rev-vdW-DF2 gives an adlayer of CH2CHCHCH2 on Ru(0001) (1.02 nm² cell) a mean adsorption energy per adsorbate at 1.0 per nm² (negative values mean binding) of -2.50 eV, a mean adsorption energy per adsorbate at 2.0 per nm² (negative values mean binding) of -2.39 eV, a mean adsorption energy per adsorbate at 2.9 per nm² (negative values mean binding) of -2.30 eV and a mean adsorption energy per adsorbate at 3.9 per nm² (negative values mean binding) of -1.87 eV.